First-principles data

At the DFT-r2SCAN level, Ti4ZnSn (space group C2/m) shows a mean Ti Bader volume of 14.4 Å3, a mean Zn Bader volume of 19.3 Å3 and a mean Sn Bader volume of 26.4 Å3.

At the DFT-r2SCAN level, orthorhombic KNiPu2S4 (space group Cmcm, No. 63) shows a mean atoms-in-molecules (AIM) charge on K of 0.83 e, a mean atoms-in-molecules (AIM) charge on Ni of 0.45 e, a mean atoms-in-molecules (AIM) charge on Pu of 1.76 e and a mean atoms-in-molecules (AIM) charge on S of -1.20 e.

According to r2SCAN+SOC, hexagonal AsCs4Rb2Sb (space group P-6m2, No. 187) has a valence-band spin-splitting energy of 0.00 meV and a SOC-induced conduction-band spin splitting of 0.00 meV.

At the r2SCAN+rVV10 level, Na5SbS4Br2 (space group Amm2) shows a hole eff. mass (b direction) of 0.97 mₑ, a c-axis hole effective mass of 2.5 mₑ and an a-axis hole mass m_h,a of 26 mₑ.

According to r2SCAN+rVV10, tetragonal AuBi2Sm (space group P4/nmm, No. 129) has a modulus of rigidity of 23.6 GPa, a Young's modulus E of 63.9 GPa, a Poisson's ratio ν of 0.35, a volumetric mass density of 12.2 g/cm³, a bulk modulus of elasticity of 72.5 GPa and a universal elastic anisotropy index of 0.45.

According to r2SCAN+SOC, orthorhombic La2O5Sn (space group Pnma, No. 62) has a valence-band spin-splitting energy of 0.00 meV, a k-linear spin-splitting coefficient of the valence band of 0.00 eV Å, a SOC-induced conduction-band spin splitting of 0.00 meV and a conduction-band spin-splitting coefficient α of 0.00 eV Å.

At the DFT-r2SCAN level, monoclinic CLa6Rh2 (space group P21/c, No. 14) shows a mean atomic volume of 28.3 A^3/atom.

At the DFT-HSE06 level, monoclinic CaNiO8S2 (space group C2/m, No. 12) shows a largest unsigned sphere-projected magnetic moment among nickel sites of 1.75 μB.